Simulation summary

formula & space group & functional & atomic volume [A^3/atom] \\
\hline
rhombohedral SrBaTe$_2$O$_8$ & R$\bar{3}$, No. 148 & HSE06 & 17.4 \\